r2SCAN on r2SCAN+rVV10 geometries predicts that a surface O atom (bonded to Si, and to Zn of the adsorbate; 0.4 Å below the adsorbate-free surface's top heavy atom) beside the adsorbed product of the step O-ZnCl* + H → O-Zn* + HCl (earlier: ZnCl2 binds at O-H and loses Cl as HCl) on SiO2(101) (α-cristobalite, single SiOH: 4.9 nm⁻²) (surface concentration Γ = 0.61 nm⁻²) (remark: the product may have lower forms) has a ground-state QTAIM charge of O of -1.47 e and a q_Bader(O) with the core hole (hole charge included) of -0.85 e.